Simulation summary

| formula | system | functional | remark | result |
|---|---|---|---|---|
| amorphous Zr2Al2O7 | reaction Zr-O + NH3 → Zr-NH2 + H-O of one molecule with one Zr-O bond, mean over 3 typical bonds | PBE0-D3(BJ) on r2SCAN+rVV10 geometries | the same calculation in r2SCAN+rVV10 missed its lab check on reaction energies; a learned potential made the glass; the search is unsure in glasses with a metal; at some sites the attacked bond doesn't fully break; at some sites it includes a lasting rearrangement of the glass | ΔE_rxn (vs. free molecule + empty glass, negative = favourable) 2.17 eV |
| GaN(0001), with three F for every four top Ga atoms | ligand transfer F* + SiHCl(CH3)2 → Cl* + SiHF(CH3)2, which hands Cl to a top Ga atom (originally bonded to 3 N and 3 F), 1.40 nm² cell | rev-vdW-DF2//r2SCAN+rVV10 | not checked against measurements; other bonds change too; the polar slab has an unscreened field | reaction energy from the strongest-bound state located to the separated products 1.15 eV |
| clean alpha-Al2O3 (1-102) | etch step *AlCl + HCl(g) → *AlCl-Cl + H (on 1 O) (HCl splitting its H-Cl bond; once the site has reacted with 1 HCl), simulation box with 1.22 nm² in-plane area | HSE06-D3(BJ)//r2SCAN+rVV10 | not checked against measurements; other bonds change too | energy of the product state with respect to the non-interacting reactants -1.38 eV |
| the reaction CH3CH2CH3* → CH3CHCH3* + H* on Al-terminated Ni2Al3(10-11) | - | rev-vdW-DF2 | not checked against measurements | ΔE_rxn (species adsorbed separately) -0.41 eV |
| the reaction CoH(PF3)4* → Co(PF3)4* + H* on Si-terminated CoSi2(111) precovered with 6.1 Si per nm² | 1.49 nm² cell | r2SCAN+rVV10//rev-vdW-DF2 | this method puts whole depositions too far uphill; the surface itself rearranges | ΔE_rxn (species adsorbed separately) -1.58 eV |
| reaction AlH(hfac)* → AlH* + hfac* on Al/Cu-terminated θ-CuAl2(101) | hfac: hexafluoroacetylacetonate | RPBE//rev-vdW-DF2 | this method puts whole depositions too far uphill; the surface itself rearranges | ΔE_rxn (species adsorbed separately) 1.12 eV |
| 2×1-reconstructed Si0.5Ge0.5(100) surface, one F per dimer atom | etch step F(g) → F (on its neighbour Si), with none of the surface's bonds parted, though Ge-Si is stretched to 3.0 Å (the first reaction of F• near the Si-Si back bond of (*GeF)(*Si)2SiF), near the site: one Si atom starts bonded to Si at 2.35, Ge at 2.39, Ge at 2.40, Ge at 2.40 Å, 1.22 nm² cell | HSE06-D3(BJ)//r2SCAN+rVV10 | not checked against measurements; its electronic state is in doubt; one random arrangement of the alloy | reaction energy ΔEr from the isolated reactants to the product -3.20 eV |
| the reaction Al(CH3)2Cl2* + TiCl3* → Ti(CH3)Cl3* + Al(CH3)Cl2* on Al-terminated Al3Ti(110) | - | rev-vdW-DF2 | this method puts whole depositions too far uphill | ΔE_rxn (species adsorbed separately) -0.71 eV |